Simulation summary

HfTiNi2 (space group P21/m), (010) surface, 7.9 Å film by MS1 → work function Φ 4.07 eV